{"compound": "GeCrTe3", "system": "2D sheet", "method": "PBE+U", "magnetic moment [μB per atom]": 0.60}
{"compound": "VFeBr6", "space_group": "R3, rhombohedral", "method": "HSE06 hybrid DFT", "remark": "not the ground state", "magnetic moment [μB per atom]": 0.87}
{"compound": "bcc Fe", "space_group": "Im-3m", "system": "(001) surface, 5.7 Å film", "method": "DFT (PBE)", "magnetic moment [μB per atom]": 2.74}
{"compound": "CaZnCr4S8", "space_group": "F-43m, cubic", "method": "DFT (PBEsol)", "magnetic moment [μB per atom]": 0.86}
{"compound": "Ru2Al3", "system": "(001) thin film, thickness ~7 Å, Co replacing the outermost Al atoms", "method": "PW91", "magnetic moment [μB per atom]": 1.08}
{"compound": "NiFe", "system": "(101) film, about 10 Å thick ({111} on the underlying cubic axes), with Ru for the outermost Fe", "method": "r2SCAN meta-GGA", "magnetic moment [μB per atom]": 1.38}
{"compound": "L12 Pd3Fe", "space_group": "Pm-3m", "system": "(111) surface, 6.6 Å film", "method": "DFT (PBEsol)", "magnetic moment [μB per atom]": 1.05}
{"compound": "rocksalt manganese monoxide(001) surface", "space_group": "Fm-3m, cubic", "system": "17.4 Å thin film", "method": "vdW-DF-C09", "remark": "not the ground state", "magnetic moment [μB per atom]": 2.27}